DFT results

transition-state theory on r2SCAN+rVV10 (no better than guessing on published processes) run on amorphous Si3N4 with 4.3 NH2 and 4.3 NH per nm² versus amorphous SiO2 with 4.1 OH per nm², initial uptake of tricarbonyl(trimethylenemethane)ruthenium after the inhibitor acetic acid (100 Pa; a full layer wherever it stays), precursor at 10 Pa (remark: this method missed its lab check on sticking probabilities; first steps on ideal surfaces, not a film's selectivity; one patch of a glass that a learned potential made; the reference surface relaxed to a lower form; the slab has a lower form; this approach missed its lab check on selectivity; uptake on Si3N4 is rough; uptake on SiO2 may be too high) finished: log10 of the uptake selectivity for Si₃N₄ over SiO₂ (ratio of rates) at 150 °C = 0.2, log10 of the uptake selectivity for Si₃N₄ over SiO₂ (ratio of rates) at 250 °C = 0.5